Q: What does r²SCAN+rVV10 give for Ag$_{3}$BrCl$_{3}$ [P2$_{1}$/m, no. 11]?
A: The ε$_{2}$^inter(0.5 eV) is 8.1, the ε$_{2}$^inter(0.75 eV) is 27, the ε$_{2}$^inter(1 eV) is 8.4, the ε$_{2}$^inter(1.25 eV) is 2.8, the ε$_{2}$^inter(1.5 eV) is 1.6 and the ε$_{2}$^inter(2 eV) is 0.36.

Task: estimate the DFT (r2SCAN) result for Ti$_{3}$V$_{2}$Si$_{3}$ (titanium vanadium silicide) [P6$_{3}$/mcm, no. 193].
Answer: ε$_{2}$^inter(3 eV) 14 and ε$_{2}$^inter(5 eV) 8.4

Task: estimate the DFT (r2SCAN) result for the Sr-Ir-Ga-Sn compound Sr$_{2}$Ir$_{4}$GaSn$_{3}$ [P$\bar{4}$m2, no. 115].
Answer: ε$_{2}$^inter(3 eV) 8.4 and ε$_{2}$^inter(5 eV) 5.0

Task: estimate the DFT (r2SCAN) result for SrMg3Rh2 [P6/mmm].
Answer: ε$_{2}$^inter(3 eV) 10 and ε$_{2}$^inter(5 eV) 2.8

Task: estimate the DFT (r2SCAN) result for Y2ScPtGa3Ge2 [Amm2].
Answer: ε$_{2}$^inter(3 eV) 19 and ε$_{2}$^inter(5 eV) 9.0

Q: What does DFT (r2SCAN) give for Ba$_{3}$AgBi$_{2}$O$_{9}$ (barium silver bismuth oxide) [P$\bar{3}$m1, no. 164]?
A: The ε$_{2}$^inter(0.5 eV) is 13, the ε$_{2}$^inter(0.75 eV) is 21, the ε$_{2}$^inter(1 eV) is 8.1, the ε$_{2}$^inter(1.25 eV) is 4.1, the ε$_{2}$^inter(1.5 eV) is 5.3 and the ε$_{2}$^inter(2 eV) is 4.7.

Task: estimate the DFT (r2SCAN) result for the Pd-Au-In compound Pd$_{3}$Au$_{2}$In$_{8}$ [Cmmm, no. 65].
Answer: ε$_{2}$^inter(0.5 eV) 93, ε$_{2}$^inter(0.75 eV) 62, ε$_{2}$^inter(1 eV) 33, ε$_{2}$^inter(1.25 eV) 21, ε$_{2}$^inter(1.5 eV) 18 and ε$_{2}$^inter(2 eV) 20

Q: What does DFT (r2SCAN) give for the Y-Nb-Ru compound YNbRu$_{2}$ [P4/mmm, no. 123]?
A: The ε$_{2}$^inter(0.5 eV) is 53, the ε$_{2}$^inter(0.75 eV) is 41, the ε$_{2}$^inter(1 eV) is 28, the ε$_{2}$^inter(1.25 eV) is 25, the ε$_{2}$^inter(1.5 eV) is 25 and the ε$_{2}$^inter(2 eV) is 28.

Q: What does DFT (r2SCAN) give for Sc$_{3}$Rh$_{4}$Si$_{4}$ (scandium rhodium silicide) [Immm, no. 71]?
A: The ε$_{2}$^inter(0.5 eV) is 33, the ε$_{2}$^inter(0.75 eV) is 33, the ε$_{2}$^inter(1 eV) is 29, the ε$_{2}$^inter(1.25 eV) is 30, the ε$_{2}$^inter(1.5 eV) is 24 and the ε$_{2}$^inter(2 eV) is 20.

Task: estimate the DFT (r2SCAN) result for SrRh4As3 [P4/mmm].
Answer: ε$_{2}$^inter(3 eV) 9.6 and ε$_{2}$^inter(5 eV) 8.8

Task: estimate the DFT (r2SCAN) result for the Sc-Ag-Al compound Sc$_{2}$Ag$_{2}$Al [Cmmm, no. 65].
Answer: ε$_{2}$^inter(0.5 eV) 80, ε$_{2}$^inter(0.75 eV) 54, ε$_{2}$^inter(1 eV) 45, ε$_{2}$^inter(1.25 eV) 28, ε$_{2}$^inter(1.5 eV) 20 and ε$_{2}$^inter(2 eV) 15

Task: estimate the DFT (r2SCAN) result for MoCr2 [Fd-3m].
Answer: ε$_{2}$^inter(0.5 eV) 99, ε$_{2}$^inter(0.75 eV) 53, ε$_{2}$^inter(1 eV) 42, ε$_{2}$^inter(1.25 eV) 43, ε$_{2}$^inter(1.5 eV) 44 and ε$_{2}$^inter(2 eV) 42

Q: What does DFT (r2SCAN) give for hafnium indium carbide MAX phase?
A: The ε$_{2}$^inter(0.5 eV) is 18, the ε$_{2}$^inter(0.75 eV) is 20, the ε$_{2}$^inter(1 eV) is 23, the ε$_{2}$^inter(1.25 eV) is 19, the ε$_{2}$^inter(1.5 eV) is 17 and the ε$_{2}$^inter(2 eV) is 17.

Q: What does DFT (r2SCAN) give for the Zr-Nb-Tc compound ZrNbTc$_{2}$ [P4/mmm, no. 123]?
A: The ε$_{2}$^inter(3 eV) is 31 and the ε$_{2}$^inter(5 eV) is 17.

Q: What does DFT (r2SCAN) give for the Y-Sc-Pt compound YSc$_{2}$Pt$_{3}$ [P4/mmm, no. 123]?
A: The ε$_{2}$^inter(0.5 eV) is 22, the ε$_{2}$^inter(0.75 eV) is 10, the ε$_{2}$^inter(1 eV) is 12, the ε$_{2}$^inter(1.25 eV) is 14, the ε$_{2}$^inter(1.5 eV) is 14 and the ε$_{2}$^inter(2 eV) is 9.0.

Q: What does DFT (r2SCAN) give for the W-Ni-Ir compound WNi$_{2}$Ir$_{2}$ [C2/m, no. 12]?
A: The ε$_{2}$^inter(3 eV) is 30 and the ε$_{2}$^inter(5 eV) is 10.

Task: estimate the DFT (r2SCAN) result for the Ba-Zn-Ga-Sn compound Ba$_{2}$Zn$_{4}$GaSn$_{3}$ [P$\bar{4}$m2, no. 115].
Answer: ε$_{2}$^inter(3 eV) 18 and ε$_{2}$^inter(5 eV) 5.4

Q: What does DFT (r2SCAN) give for ZrCuIn [P63mc]?
A: The ε$_{2}$^inter(0.5 eV) is 9.8, the ε$_{2}$^inter(0.75 eV) is 36, the ε$_{2}$^inter(1 eV) is 26, the ε$_{2}$^inter(1.25 eV) is 28, the ε$_{2}$^inter(1.5 eV) is 27 and the ε$_{2}$^inter(2 eV) is 18.

Q: What does DFT (r2SCAN) give for the La-Cu-Ga-Al compound La$_{2}$Cu$_{3}$GaAl$_{4}$ [P$\bar{4}$m2, no. 115]?
A: The ε$_{2}$^inter(3 eV) is 12 and the ε$_{2}$^inter(5 eV) is 9.4.

Task: estimate the DFT (r2SCAN) result for Zr9Mo4Ir [P63/mmc].
Answer: ε$_{2}$^inter(3 eV) 19 and ε$_{2}$^inter(5 eV) 10

Task: estimate the DFT (r2SCAN) result for the Y-Sc-Pt compound YScPt [P$\bar{6}$2m, no. 189].
Answer: ε$_{2}$^inter(0.5 eV) 56, ε$_{2}$^inter(0.75 eV) 19, ε$_{2}$^inter(1 eV) 17, ε$_{2}$^inter(1.25 eV) 25, ε$_{2}$^inter(1.5 eV) 19 and ε$_{2}$^inter(2 eV) 13

Task: estimate the DFT (r2SCAN) result for BaSrMgAg [F-43m].
Answer: ε$_{2}$^inter(0.5 eV) 78, ε$_{2}$^inter(0.75 eV) 30, ε$_{2}$^inter(1 eV) 10, ε$_{2}$^inter(1.25 eV) 6.0, ε$_{2}$^inter(1.5 eV) 5.4 and ε$_{2}$^inter(2 eV) 7.4

Q: What does DFT (r2SCAN) give for the Y-Ti-Ga compound YTi$_{2}$Ga$_{2}$ [I4/mmm, no. 139]?
A: The ε$_{2}$^inter(3 eV) is 12 and the ε$_{2}$^inter(5 eV) is 6.9.

Q: What does DFT (r2SCAN) give for CaAuSi$_{2}$ (calcium gold silicide) [P2$_{1}$/m, no. 11]?
A: The ε$_{2}$^inter(0.5 eV) is 5.6, the ε$_{2}$^inter(0.75 eV) is 5.2, the ε$_{2}$^inter(1 eV) is 11, the ε$_{2}$^inter(1.25 eV) is 17, the ε$_{2}$^inter(1.5 eV) is 16 and the ε$_{2}$^inter(2 eV) is 20.